Ag4SbBi in F-43m | r2SCAN+SOC | volume per atom 21.3 Å3/atom
UCo6Ge6 in P6/mmm | PBEsol | volume per atom 13.1 Å3/atom
SiGeSb2Se6 in R3 | HSE06+D3 | volume per atom 27.0 Å3/atom
Zr3TiC2Pb2 in P3m1 | HSE06 | volume per atom 17.6 Å3/atom
La2Ag3Pd in Pmm2 | HSE06 | volume per atom 24.7 Å3/atom
Hf5C4S in R-3m | PBEsol | volume per atom 13.2 Å3/atom
LiSbSe2 in R-3m | r2SCAN | volume per atom 23.1 Å3/atom
MgHgZnCdS4 in Cm | BEEF-vdW | volume per atom 24.3 Å3/atom